DFT results

| formula | symmetry | functional | remark | result |
|---|---|---|---|---|
| Sc$_3$NiC$_4$ | Immm | GGA-PBE | - | density 4.48 g/cm³; energy above competing phases -18 meV/atom; cohesive energy 6.51 eV/atom; states at Fermi level 0.27 per eV per atom |
| CaCo$_2$ | Fd$\bar{3}$m | GGA-PBE | - | density 5.57 g/cm³; energy above competing phases 108 meV/atom; cohesive energy 3.88 eV/atom; states at Fermi level 1.39 per eV per atom |
| LiZr$_2$N$_3$ | R3m | r²SCAN | - | density 5.17 g/cm³ |
| Mo$_2$IrB$_6$ | Cmcm | r²SCAN | - | theoretical band gap 0.00 eV |
| CrAs$_2$O$_7$ | P2$_1$/c | r²SCAN+U | - | largest atomic moment 1.71 μB; magnetisation 0.15 T; lead of parallel spins over the best other order 3 meV per magnetic atom |
| Y$_3$CoNi$_8$ | R$\bar{3}$m | r²SCAN | - | density 7.77 g/cm³; energy above competing phases 31 meV/atom; cohesive energy 4.82 eV/atom; states at Fermi level 0.93 per eV per atom |
| Th$_2$Fe$_2$Co$_9$Ni$_6$ | R$\bar{3}$m | r²SCAN | - | density 9.89 g/cm³; energy above competing phases 42 meV/atom; cohesive energy 4.99 eV/atom; states at Fermi level 0.76 per eV per atom |
| Eu$_2$GeSe$_4$ | P2$_1$ | r²SCAN | - | energy of formation -1.46 eV per atom |
| Be$_2$PdS$_3$ | P$\bar{4}$m2 | HSEsol | - | net moment 0.00 μB per atom |
| AgVF7 | Imma | a study of an altermagnet's splitting in HSE06 (with r²SCAN+U's k-mesh correction) | from a coarse k-mesh | mean altermagnetic splitting in HSE06 0.043 eV |
| Cs$_3$ScCl$_6$ | Fm$\bar{3}$m | DD-r²SCANH with spin-orbit coupling | - | excess of the least direct gap over the band gap by DD-r2SCANH 0.03 eV |
| beryllium arsenide | I$\bar{4}$2d | r²SCAN+rVV10 | - | net moment 0.00 μB per atom |
| MoTcO$_4$Cl$_2$ | P2$_1$/m | r²SCAN+rVV10 | - | energy of formation -1.66 eV per atom |
| CuAuO$_2$ | Imma | r²SCAN | - | net moment 0.00 μB per atom |
| Sr2FeInO5 | Ima2 | BEEF-vdW | - | density 5.13 g/cm³ |
| copper germanium telluride | Imm2 | r²SCAN+rVV10 | - | bulk modulus 58 GPa |